tetragonal La2FeCo3Si4 (space group #115) by r²SCAN → zz component of the La electric-field-gradient tensor in its principal axis system -7.36 ×10²¹ V/m², lanthanum electric field gradient (EFG) asymmetry parameter 0.07, magnitude of the La quadrupole coupling constant 36.7 MHz, position of the highest-frequency peak in the lanthanum NQR spectrum 7.85 MHz, zz component of the Fe electric-field-gradient tensor in its principal axis system -2.18 ×10²¹ V/m², iron electric field gradient (EFG) asymmetry parameter 0.27
tetragonal TiCo2Al3 (space group #123) by r²SCAN → zz component of the Ti electric-field-gradient tensor in its principal axis system 2.91 ×10²¹ V/m², titanium electric field gradient (EFG) asymmetry parameter 0.28, magnitude of the Ti quadrupole coupling constant 17.4 MHz, position of the highest-frequency peak in the titanium NQR spectrum 3.69 MHz, zz component of the Co electric-field-gradient tensor in its principal axis system 1.03 ×10²¹ V/m², cobalt electric field gradient (EFG) asymmetry parameter 0.11